Simulation summary

the study of adsorption in HSE06 (starting from r2SCAN's structures) run on orthorhombic Cr2Mo3O12 (space group Pbcn), (100) surface, slab: large finished: adsorption energy of F by HSE06 = 1.25 eV
the study of adsorption in HSE06 (starting from r2SCAN's structures) run on gallium aluminum oxide GaAlO3 (space group P2_1/m, monoclinic), (100) surface plane finished: adsorption energy of F by HSE06 = 2.92 eV
the study of adsorption in HSE06 (starting from r2SCAN's structures) run on rock-salt BaO (space group Fm-3m, cubic), (100) surface plane finished: adsorption energy of F by HSE06 = 0.62 eV
the study of adsorption in HSE06 (starting from r2SCAN's structures) run on scandium aluminum oxide ScAlO3 (space group C2/m, monoclinic), (100) surface plane finished: adsorption energy of F by HSE06 = 2.40 eV
the study of adsorption in HSE06 (starting from r2SCAN's structures) run on θ-Al2O3, (100) surface plane finished: adsorption energy of F by HSE06 = 2.54 eV
the study of adsorption in HSE06 (starting from r2SCAN's structures) run on BaAl2ZrO6 (space group C2/c), (001) surface finished: adsorption energy of F by HSE06 = 2.44 eV
the study of adsorption in HSE06 (starting from r2SCAN's structures) run on ThZrO4 (space group P2/c), (11-1) surface finished: adsorption energy of F by HSE06 = 1.26 eV